| Compound | Space group | Case | Theory | Remark | Result |
|---|---|---|---|---|---|
| tetragonal zinc aluminum tin phosphide ZnAl2SnP4 | I-4 | H_i | DFT-r2SCAN | may include the filling of a band | single-atom hydrogen binding energy in the host -1.66 eV |
| GeSi7C8 | P3m1 | - | r2SCAN+rVV10 | - | D_calc 3.61 g/cm³; energy relative to competing phases 50 meV/atom; atomisation energy per atom 6.45 eV/atom |